Computed values

Q: What does DFT (r2SCAN) give for Mg5Ta4O15 in P3?
A: The compression modulus is 184 GPa.

Task: estimate the DFT (r2SCAN) result for Y5Os3 in P4/ncc.
Answer: E_form -0.17 eV per atom

Q: What does DFT (r2SCAN) give for Ba32Y16CuO48F15 in Cm?
A: The net spin moment is 0.00 μB/atom.

Task: estimate the DFT (PBEsol) result for intermetallic TiAl in C2/m, #12 (elements: metals).
Answer: formation energy E_f of the most favorable swap defect between two different elements 0.19 eV

Task: estimate the r2SCAN+rVV10 result for magnesium ruthenium sulfide (Mg15RuS16) in Im-3m, #229.
Answer: G-modulus 59 GPa and Young modulus 143 GPa

Q: What does vdW-DF-cx give for KPbOF in F-43m?
A: The cell volume per atom is 18.9 Å^3/atom.

Q: What does r2SCAN+rVV10 give for intermetallic LuZrBi2 in P-3m1, #164?
A: The compression modulus is 75 GPa.

Q: What does r2SCAN+rVV10 give for Sr3Pd2B2ON2 in I4/mmm, #139?
A: The compression modulus is 111 GPa.